First-principles data

gaseous hexafluoroacetylacetone (enol) (Hhfac), C atom (bonded to O and 2 C; C-O 1.23 Å, C-C 1.43 to 1.54 Å), molecule in vacuo by PBEsol ΔSCF on r2SCAN+rVV10 geometries → core-level C 1s binding energy (from the vacuum level, calibrated to one measured line) 294.36 eV, core-level C 1s binding-energy shift (relative to C bonded to 4 H in gaseous CH4) 3.52 eV
beta-Si3N4 (space group P63/m), interstitial As, charge +2, 1 unpaired electron by GGA-PBEsol (remark: rough, as an atom is too loosely held to be harmonic) → stretching force constant between As and N (the 6 nearest N) -1.0 eV/Å²
In atom dissolved interstitially in amorphous Si2N2O, charge q = +1, EF − E_VBM = Eg/2, mean of the per-cell minimum-energy sites by r²SCAN (remark: not checked against measurements; a learned potential made the glass) → solution energy (against bulk In) 1.25 eV, solution energy (against a free In atom) -1.15 eV
near-interface Si dangling bond with two O and one Si back-bonds at SiO2 on Si(001) (model 2), 0.9 Å into the amorphous SiO2 from interface 1, total charge 0, reaction: Si-H → H in one of that atom's back bonds by HSE (remark: one path at one site in one model; the bonds that change differ from those named; this method missed its lab check) → forward barrier 2.52 eV, reverse barrier 1.29 eV, reaction energy (final less initial state) 1.23 eV
amorphous In-Ga oxide (In:Ga = 1:1), In atom (neighbours O at 2.09, 2.14, 2.18, 2.19, 2.28 and 2.35 Å; nearest metal Ga at 3.02 Å; 5.27 Å from the defect) at an O vacancy (charge +1; the missing O was bonded to 3 In; nearest metals In at 2.0 Å, In at 2.1 Å, In at 2.5 Å, Ga at 3.4 Å and In at 3.4 Å) by LAK on r2SCAN geometries (remark: not checked against measurements; a learned potential made the glass; the isotropic part lacks core polarization; this form is never the stable one in HSE06) → isotropic ¹¹⁵In hyperfine coupling 31.5 MHz, principal ¹¹⁵In hyperfine value (smallest in size) 30.6 MHz, principal ¹¹⁵In hyperfine value (middle in size) 30.8 MHz, principal ¹¹⁵In hyperfine value (largest in size) 33.2 MHz
gaseous Ge(NMe2)2(OH)2 by PBE0-D3(BJ) → Ge-N distance (centre to ligand) 1.799 Å, Ge-O distance (centre to ligand) 1.778 Å, intrinsic atomic orbital charge on the central Ge 1.49 e, Bader charge on the central Ge 2.34 e
wurtzite-phase ZnO in which sulfur occupies 4.17% of the anion positions, unstrained Zn48O46S2 supercell by r2SCAN+rVV10 → effective coordination number of Zn 3.9, mean bond length of Zn 1.974 Å, effective coordination number of O 4.0, mean bond length of O 1.970 Å, effective coordination number of S 4.1, mean bond length of S 2.269 Å
(111) face of TiN with a complete fluorine adlayer in the bulk-continuation nitrogen sites, reaction Ru(tmm)(CO)3 → Ru(tmm)(CO)2* + CO (Ru(tmm)(CO)3 = tricarbonyl(trimethylenemethane)ruthenium), at a gas pressure of 10 Pa, in a 0.93 nm² simulation cell by transition-state theory on optB88-vdW//r2SCAN+rVV10 (remark: r2SCAN+rVV10 missed its lab check on sticking probabilities; a higher saddle may lie on the way) → log10 of the net rate per site in s⁻¹, ignoring competing reactions (150 °C) -14.7, log10 of the net rate per site in s⁻¹, ignoring competing reactions (250 °C) -11.7, log10 of the net rate per site in s⁻¹, ignoring competing reactions (350 °C) -9.7, log10 of the net rate per site in s⁻¹, ignoring competing reactions (450 °C) -8.1
gaseous GaBr3(thf), name: tribromo(tetrahydrofuran)gallium by ωB97M-V//ωB97X-D3(BJ) (remark: not checked against measurements) → vertical ionization energy 10.04 eV, adiabatic ionization energy 9.26 eV, adiabatic electron affinity (the anion is in loosely held pieces) 1.16 eV, anion vertical detachment energy (the anion is in loosely held pieces) 3.39 eV
non-crystalline In–Ga–Zn oxide with [In]:[Ga]:[Zn] = 1:3:2, O atom (bonded to 1 In, 1 Ga and 1 Zn; 3.05 Å from the defect) at an O vacancy (charge +2; the missing O was bonded to 1 In, 1 Ga and 1 Zn; nearest metals Zn at 2.4 Å, In at 2.5 Å, Ga at 2.8 Å, Zn at 3.1 Å and Zn at 3.3 Å) by HSE06 on r2SCAN geometries (remark: such values missed their lab check; a learned potential made the glass) → quadrupole coupling C_Q of ¹⁷O 5.30 MHz
C (space group Fd-3m), F on C's site, in its lowest form at each charge by HSE → lowest principal value of the elastic dipole (positive if it expands the crystal) (charge +1, Fermi level at the valence band top) 14.8 eV, middle principal value of the elastic dipole (positive if it expands the crystal) (charge +1, Fermi level at the valence band top) 17.4 eV, highest principal value of the elastic dipole (positive if it expands the crystal) (charge +1, Fermi level at the valence band top) 22.1 eV
homogeneous gas-phase protolytic reaction between SiH2Cl2 and N2H4 producing SiHCl2NHNH2 and H2 by CCSD(T)//ωB97X-D3(BJ) (remark: the same calculation in ωB97M-V missed its lab check on activation energies) → activation enthalpy at 298 K (from separated reactants, singlet path) 135.0 kJ/mol
reaction Al(acac)Cl* → AlCl* + acac* on Al-terminated RuAl(100), acac: acetylacetonate by rev-vdW-DF2 (remark: this method puts whole depositions too far uphill) → reaction energy (each species adsorbed separately) 1.66 eV
gas-phase reaction Si(NiPr2)(OMe)3 → SiH(OMe)3 + iPrN=CMe2 by ωB97M(2)//PBE0-D3(BJ) (remark: not checked against measurements) → reaction enthalpy at 298 K 139.0 kJ/mol
the reaction cyclo[CH(SiI)CHCHCHCH]* → cyclo[CH(Si)CHCHCHCH]* + I* on Si-terminated Mo3Si(110) by r2SCAN+rVV10//rev-vdW-DF2 (remark: not checked against measurements) → reaction energy (each species adsorbed separately) 0.10 eV
clean (0001) surface of ruthenium, reaction SiH3(NiPr2) → SiH2(NiPr2)* + H* (SiH3(NiPr2) = (diisopropylamino)silane) at a full inhibitor layer of (dimethylamino)trimethylsilane (bound by SiMe3(NMe2) → SiC5H14N* + ½ H2; 1.9 per nm²), 1.57 nm² supercell by rev-vdW-DF2//r2SCAN+rVV10 (remark: not checked against measurements; other bonds change too; the inhibitors move aside, over an unknown barrier) → transition-state energy (relative to the separated reactants) -2.08 eV, reaction energy (from the separated reactants to the adsorbed products) -2.27 eV
isolated slab with 5 metal-atom layers built from bulk antipolar Pbca ZrO2 in the (001) orientation, clean slab, indexed to a 10.1 × 5.3 × 5.1 Å bulk cell by one-shot HSE06 on r2SCAN+rVV10 orbitals and geometries (remark: this method missed its lab check; the k-mesh can miss a band edge) → ionisation energy (from the bulk band edge, mean of both faces) 8.00 eV
reaction ScCp2Cl(g) + 2 [Al(N(CH3)2)3]2(g) → Al3Sc(s) + AlCl(g) + 12 CH3NCH2(g) + 5 C2H2(g) + 6 H2(g) by optB88-vdW//rev-vdW-DF2 (remark: this method missed its lab check, putting depositions too far uphill) → electronic reaction energy 35.07 eV, reaction free energy with each gas at 1 bar (200 °C) 16.37 eV, reaction free energy with each gas at 1 bar (300 °C) 13.05 eV, reaction free energy with each gas at 1 bar (400 °C) 9.71 eV
wurtzite gallium(III) nitride, substitutional Cr impurity at the Ga site (CrGa), q = +1, S = 2/2, without phonon–carrier scattering, n_def = 1×10²⁰ cm⁻³ by r2SCAN + T-matrix and Boltzmann transport (remark: this method missed its lab check on dopants that give free carriers; the defect's scattering is probably a little low; leaves out scattering by the defect's spin or reorientation; the change in the bonds probably reaches beyond the atoms calculated) → mean phonon-defect scattering rate (1 THz) 0.010 ns⁻¹, mean phonon-defect scattering rate (1.5 THz) 0.057 ns⁻¹, mean phonon-defect scattering rate (2 THz) 0.20 ns⁻¹, mean phonon-defect scattering rate (3 THz) 1.1 ns⁻¹, mean phonon-defect scattering rate (4 THz) 4.1 ns⁻¹, mean phonon-defect scattering rate (6 THz) 20 ns⁻¹
amorphous SiO2 with 4.1 OH per nm², Br atom (in Br2Hf; bonded to Hf; one of 2 alike) of the adsorbed product of the step O-H* + O-HfBr3* → (O)2HfBr2* + HBr (earlier: HfBr4 binds at O-H and loses Br as HBr), coverage 0.69 per nm² by r2SCAN ΔSCF on r2SCAN+rVV10 geometries (remark: its lab check passed, but had no case like this; one small patch, and a learned potential made the glass; the surface is metastable, as it has a lower form; the product may have lower forms) → core-level Br 3d5/2 binding energy (from the vacuum level of the adsorbate-free surface, calibrated to one measured line) 75.54 eV
zircon-type hafnium orthosilicate, Si antisite on the Hf site (SiHf), charge +2, spin 1, about C1 symmetry, nucleus: O with 1 Si at 1.57 Å and 1 Hf at 2.06 Å, 2.85 Å from the atom with the most spin by HSE (remark: a lower, rearranged state exists) → principal ¹⁷O hyperfine value (smallest in size) 1.10 MHz, principal ¹⁷O hyperfine value (middle in size) -1.22 MHz, principal ¹⁷O hyperfine value (largest in size) -21.1 MHz, core-polarization part of the isotropic ¹⁷O hyperfine coupling 6.59 MHz
the (212) twin boundary in rutile TiO2 by r²SCAN (remark: not checked against measurements; may depend on the cell's size) → work of separation 1.50 J/m²
Si2Cl6/C54-TiSi2(001), clean surface, coverage 0.64 per nm², reacted: split into Si2Cl2 (on Si and Ti), 3 × Cl (on Ti) and Cl (on Si and Ti), 4 Si-Cl bonds opened by r2SCAN+rVV10 (remark: not checked against measurements; the thin slab distorts; the surface is metastable, as it has a lower form; other products may be lower) → reactive adsorption energy from the gas (negative if exothermic) -4.80 eV
polar orthorhombic (Pca21) HfO2 with uncompensated vacancies on 3.12% of the O sites, (001) film at +2% biaxial strain, Hf32O62 cell by r2SCAN+rVV10 → density 10.271 g/cm³, effective polar phonon frequency 293 cm-1
Rh(111) with Pb in a quarter of its top layer by r2SCAN+rVV10 (remark: the slab's magnetism may be an artefact; the added element's arrangement is assumed) → work function 4.44 eV
charge-compensated Sr-doped tetragonal ZrO2 (P42/nmc) with Sr on 3.12% of cation sites and vacancies on 1.56% of O sites, in-plane lattice fixed to the polar phase's (111) plane at +1% biaxial strain, most stable orientation of this phase, one Zr31SrO63 special quasirandom structure by r²SCAN (remark: not checked against measurements; the tetragonal cell is distorted, and is tetragonal only on average) → mean optical permittivity 4.96
a 4-atom Au cluster on Al(111), unreacted with the surface by RPBE (remark: the same calculation in r2SCAN+rVV10 missed its lab check; a larger cell may hold a lower, longer shape) → energy of the heaped or upright form less the flat-lying form 0.55 eV
the gas-phase dissociative electron attachment e⁻ + Sb(SiMe3)3 → Sb(SiMe3)2⁻ + SiMe3 by r2SCAN-D4//ωB97X-D3(BJ) (remark: not checked against measurements) → thermochemical threshold energy at 0 K 0.86 eV
Σ35 (513)[11-2] symmetric tilt grain boundary in fcc Cu by LAK + Landauer transport (remark: the same calculation in r2SCAN missed its lab check) → specific resistance 0.108 fΩ m², mean electron reflection probability 11.1 %, Landauer conductance per area 1.024 ×10¹⁵ S/m²
amorphous indium gallium oxide with an atomic In:Ga ratio of 1:2, In atom (neighbours O at 2.09, 2.09, 2.13, 2.16 and 2.21 Å; nearest metal Ga at 3.11 Å; 3.81 Å from the defect) at an O vacancy (charge +1; the missing O was bonded to 4 In; nearest metals In at 2.2 Å, In at 2.3 Å, In at 2.3 Å, Ga at 3.3 Å and Ga at 3.6 Å) by r²SCAN (remark: a learned potential made the glass; it may ionize in a larger cell; this form is never the stable one in HSE06) → net s spin on the atom (in its PAW sphere) 0.004 electrons, net p spin on the atom (in its PAW sphere) 0.000 electrons, net d spin on the atom (in its PAW sphere) 0.001 electrons
Cu2O(100) with 5.6 bridging OH/nm² (model of native copper oxide), trichloro(cyclopentadienyl)hafnium adsorbed, 1.43 nm² supercell by r2SCAN+rVV10 (remark: not checked against measurements; includes a rearrangement of the surface) → molecular adsorption energy (negative if bound) -1.49 eV
Si(OEt)4 adsorbed on amorphous Al2O3 with 7.2 OH per nm², 0.45 intact molecules per nm² by r2SCAN+rVV10 (remark: one small patch, and a learned potential made the glass; the surface is metastable, as it has a lower form) → net Bader charge on the adsorbate 0.01 e, vacuum level shift on adsorption -0.61 eV